## amorphous In-Zn mixed oxide with a molar In-to-Zn ratio of 1:3, O atom (neighbours Zn at 1.91 Å (which has 3 O), In at 2.11 Å (6 O), Zn at 2.13 Å (4 O), Zn at 2.18 Å (4 O); 2.73 Å from the defect) at an O vacancy (charge +2; the missing O was bonded to 4 Zn; nearest metals Zn at 1.5 Å, Zn at 1.9 Å, Zn at 2.8 Å, Zn at 2.9 Å and Zn at 3.0 Å)
r2SCAN ΔSCF results
remark: not checked against measurements; a learned potential made the glass; includes a lasting rearrangement of the glass; without the cell's charged background, about 0.2 eV higher per unit of positive charge
core-level O 1s binding-energy shift (relative to its element's mean in the defect-free film): 0.51 eV

## sphalerite-type GaN with Ca and Sn occupying 4.17% and 4.17% of the cation sublattice, respectively, zero external stress, random alloy modelled by one Ga44Ca2Sn2N48 SQS
HSE06 on r2SCAN+rVV10 geometries results
remark: this method missed its lab check
calculated band gap (counting any defect levels): 2.3 eV

## metathesis reaction BBr2CH3 + Al(CH3)3 → BBr(CH3)2 + Al(CH3)2Br in the gas phase
transition-state theory with Eckart tunneling on ωB97M-V//ωB97X-D3(BJ) results
remark: not checked against measurements; overstated, as the saddle lies below the reactants
log10 of the reaction probability per collision (100 °C, high-pressure limit): -5.2
log10 of the reaction probability per collision (200 °C, high-pressure limit): -5.4
log10 of the reaction probability per collision (300 °C, high-pressure limit): -5.4
log10 of the reaction probability per collision (400 °C, high-pressure limit): -5.4

## N on O's site near the interface of SiO2 on the polar faces of Al0.25Ga0.75N, 1.3 Å into the amorphous SiO2 from interface 1, the metal face, (0001), of Al0.25Ga0.75N against SiO2, at a site bonded to 1 Ga + 2 Si
HSE06 results
remark: one site in one model
net spin moment (charge state +1): 0.00 μB
length of the N atom's shortest bond, to O (charge state +1): 1.567 Å
intrinsic atomic orbital (IAO) charge of the N atom (charge state +1): -0.57 e

## substitutional C on the Si site near the SiO2/4H-SiC(1-100) interface, 2.7 Å deep in the a-SiO2 layer measured from interface 1, bonded to 4 O
TASK results
remark: one site in one model; shallow levels aren't counted
stable charge across the gap of 4H-SiC: 0.00 e

## tetragonal SrTiO3 (I4/mcm), Ru on Ti's site, net spin 3 μB at charge +1 and 2 μB at charge 0
HSE06 results
remark: depends on the cell's size; may include a distortion of the host itself; such energies were too low in their lab check
vertical emission energy if radiative (electron capture at charge +1): 0.57 eV
vertical photoionization energy (electron release from charge 0): 2.34 eV
vertical emission energy if radiative (hole capture at charge 0): 1.02 eV
vertical photoionization energy (hole release from charge +1): 2.79 eV

## clean monoclinic HfO2(-111) surface, surface Hf atom (bonded to 5 O, and to Cl of the adsorbate; 0.8 Å below the adsorbate-free surface's top heavy atom) beside the adsorbed product of the step TiCl3* → TiCl2* + Cl* (earlier: TiCl4 dissociates at its bond to Cl), coverage = 0.76/nm2
PBEsol ΔSCF on r2SCAN+rVV10 geometries results
remark: its lab check passed, but had no case like this; the product may have lower forms; less sure for a transition metal in a compound
core-level Hf 4f7/2 binding-energy shift (relative to the substrate's own line): 0.03 eV

## gaseous ZrCl2(OEt), name: dichloro(ethoxo)zirconium
binary-encounter-Bethe (BEB) theory on G0W0 levels//ωB97X-D3(BJ) results
remark: not checked against measurements
peak total electron-impact ionization cross section: 19.1 Å²
electron energy at the peak of the ionization cross section: 72 eV

## amorphous In-Ga-Zn oxide (In:Ga:Zn = 3:2:1), O atom (bonded to 2 In, 1 Ga and 1 Zn; 3.54 Å from the defect) at an O vacancy holding two H (charge +2; as one H on metal and a hydroxyl; the missing O was bonded to 2 In and 2 Ga; nearest metals Ga at 1.7 Å, In at 2.3 Å, In at 2.4 Å, Ga at 2.6 Å and In at 3.5 Å)
HSE06 on r2SCAN geometries results
remark: such values missed their lab check; a learned potential made the glass
quadrupole coupling C_Q of ¹⁷O: 3.12 MHz

## amorphous indium gallium zinc oxide with an atomic ratio of In:Ga:Zn = 1:2:1, O atom (bonded to 1 In and 2 Ga; 3.10 Å from the defect) at an O vacancy holding one H (charge -1; as H on metal; the missing O was bonded to 1 In, 1 Ga and 1 Zn; nearest metals In at 1.6 Å, Zn at 1.9 Å, Ga at 2.1 Å, Ga at 3.1 Å and Ga at 3.3 Å)
LAK on r2SCAN geometries results
remark: such values missed their lab check; a learned potential made the glass; it may ionize in a larger cell; metals trap two of the electrons, and in HSE06 such forms are almost never as stable as charge +1; includes a lasting rearrangement of the glass
quadrupole coupling C_Q of ¹⁷O: 4.24 MHz

## amorphous InGaZnO4 of low density (5.24 g/cm³), In atom (neighbours O at 2.09, 2.12, 2.20, 2.22 and 2.44 Å; nearest metal In at 3.17 Å; 4.61 Å from the defect) at an O vacancy holding one H (charge 0; as H on metal; the missing O was bonded to 2 Ga and 1 Zn; nearest metals Zn at 1.8 Å, Ga at 2.0 Å, Ga at 2.8 Å, Ga at 3.7 Å and Ga at 4.0 Å)
HSE06 on r2SCAN geometries results
remark: a learned potential made the glass; this form is never the stable one in HSE06
net s spin on the atom (in its PAW sphere): 0.001 electrons
net p spin on the atom (in its PAW sphere): 0.000 electrons
net d spin on the atom (in its PAW sphere): 0.000 electrons

## germanium (100) surface in the 2×1 reconstruction with one fluorine atom at each end of every dimer, etch step (*Ge)GeF3 + F2(g) → *GeF + GeF4(g) (F2 breaking the last Ge-Ge back bond; once the site has reacted with 2 F2), 1.28 nm² supercell
r2SCAN+rVV10 results
remark: its k-points omit Γ, so the gap may be too wide; may include the relief of strain in an etched pit
highest occupied level of the slab (after the step, with any gaseous product gone, relative to vacuum): -7.35 eV
lowest unoccupied level of the slab (after the step, with any gaseous product gone, relative to vacuum): -5.92 eV

## SiC (F-43m), under a constant hydrostatic pressure of 4 GPa, in tension along [100], other stresses relaxed, stress and strain counted from the hydrostatic state
r²SCAN results
transverse strain (perpendicular to the load and to [010], at 1% tensile strain): -0.3 %
transverse strain (perpendicular to the load and to [010], at 2.5% tensile strain): -0.6 %
transverse strain (perpendicular to the load and to [010], at 5% tensile strain): -1.1 %
transverse strain (perpendicular to the load and to [010], at 7.5% tensile strain): -1.5 %
transverse strain (perpendicular to the load and to [010], at 10% tensile strain): -1.9 %
transverse strain (perpendicular to the load and to [010], at 12.5% tensile strain): -2.2 %

## amorphous Ga-Zn mixed oxide with a molar Ga-to-Zn ratio of 1:1, O atom (neighbours Ga at 1.94 Å (which has 4 O), Zn at 2.01 Å (4 O), Zn at 2.04 Å (4 O), Ga at 2.14 Å (4 O); 2.61 Å from the defect) at an O vacancy (charge 0; the missing O was bonded to 3 Ga; nearest metals Ga at 1.6 Å, Ga at 1.7 Å, Ga at 2.4 Å, Zn at 3.0 Å and Zn at 3.4 Å)
LAK ΔSCF on r2SCAN geometries results
remark: not checked against measurements; a learned potential made the glass
core-level O 1s binding-energy shift (relative to its element's mean in the defect-free film): 0.43 eV

## Ni2Si (Pnma), Mo on Ni's site, the lowest of the inequivalent sites
r²SCAN results
remark: not checked against measurements
solution energy (against bulk Mo and bulk Ni): 1.01 eV

## CaO (Fm-3m, #225), under uniaxial tension along [110], all other stress components relaxed
r²SCAN results
remark: past the first instability in r2SCAN
true tensile stress (at 17.5% tensile strain): 22.0 GPa
true tensile stress (at 20% tensile strain): 23.3 GPa
true tensile stress (at 22.5% tensile strain): 24.2 GPa
true tensile stress (at 25% tensile strain): 24.9 GPa
true tensile stress (at 27.5% tensile strain): 25.2 GPa
true tensile stress (at 30% tensile strain): 25.2 GPa

## gaseous FeI(CO)3, name: tricarbonyliodoiron
G0W0@ωB97X-D3(BJ)//ωB97X-D3(BJ) results
remark: not checked against measurements; a ground state's spin is unsure
binding energy of occupied level 1 (counted from the highest, with levels of like energy grouped): 8.5 eV
binding energy of occupied level 2 (counted from the highest, with levels of like energy grouped): 8.5 eV
binding energy of occupied level 3 (counted from the highest, with levels of like energy grouped): 8.7 eV
binding energy of occupied level 4 (counted from the highest, with levels of like energy grouped): 8.7 eV
binding energy of occupied level 5 (counted from the highest, with levels of like energy grouped): 8.8 eV
binding energy of occupied level 6 (counted from the highest, with levels of like energy grouped): 9.3 eV

## lone Nb ad-atom on Pd(100)
PBEsol results
remark: the same calculation in r2SCAN+rVV10 missed its lab check on metal adatoms; one such structure, met by chance
adsorption energy from the free atom, once it has entered or rearranged the surface: -9.320 eV

## amorphous Ga-Zn mixed oxide with a molar Ga-to-Zn ratio of 5:1, O atom (neighbours Ga at 1.83 Å (which has 4 O), Ga at 1.84 Å (4 O), Zn at 2.02 Å (5 O)), quenched sample no. 7, free of defects, convolved with a 1 eV broadening function, energies calibrated on the observed peak of ZnO
r2SCAN with half a core hole results
remark: not checked against measurements; a learned potential made the glass
peak cross-section of the O K-edge absorption (1st of 3 peaks): 1.23 Mb
peak cross-section of the O K-edge absorption (2nd of 3 peaks): 0.68 Mb
peak cross-section of the O K-edge absorption (3rd of 3 peaks): 0.50 Mb

## interstitial hydrogen beneath the stepped Mo(321) surface, 1.8 H/nm², most stable site at a depth of 2.15–4.3 Å
BEEF-vdW on rescaled rev-vdW-DF2 geometries results
absorption energy (H taken from gaseous ½ H2, negative if exothermic): 0.71 eV

## Ge (Fd-3m) doped with 1.56 at.% substitutional V (6.8×10²⁰ cm⁻³), periodic charge-neutral doping, pristine r2SCAN lattice constants, SOC not included, using the L-valley conduction band edge
HSE06 on r2SCAN geometries results
remark: not checked against measurements
Fermi level below the valence band edge (undoped host with as many holes in jellium): 0.326 eV

## zircon-type HfSiO4, P–Si defect pair (P_{Si}–Si_{Hf}), charge +1, atom: P with 4 O at 1.51 to 1.56 Å, part of the defect
HSE06 ΔSCF on r2SCAN geometries results
remark: such values missed their lab check, which had only other elements
core-level P 2p binding-energy shift (relative to P on Si's site at charge +1): -0.61 eV

## amorphous Ga-Zn mixed oxide with a molar Ga-to-Zn ratio of 1:2, O atom (bonded to 4 Zn; 3.36 Å from the defect) at interstitial H (charge -1; as a hydroxyl; nearest metals Zn at 2.2 Å, Zn at 2.4 Å, Zn at 2.4 Å, Zn at 2.4 Å and Zn at 2.7 Å)
r²SCAN results
remark: not checked against measurements; a learned potential made the glass; metals trap two of the electrons, and in HSE06 such forms are almost never as stable as charge +1; includes a lasting rearrangement of the glass; without the cell's charged background, about 0.2 eV higher per unit of positive charge; with the core hole its sign may differ
initial-state O 1s binding-energy shift (relative to its element's mean in the defect-free film): -0.04 eV
initial-state O 1s binding-energy shift (relative to the same atom without the defect): 0.07 eV

## GaN, substitutional Hg on the Ga site (Hg_{Ga}), charge +1, spin 1, about Cs symmetry, nucleus: Ga with 4 N at 1.93 to 1.94 Å, 1.94 Å from the atom with the most spin, mean of 2 alike
HSE06 results
remark: the isotropic part lacks core polarization
isotropic ⁶⁹Ga hyperfine coupling a: -45.1 MHz
axial ⁶⁹Ga hyperfine coupling b (A∥ = a + 2b): 0.69 MHz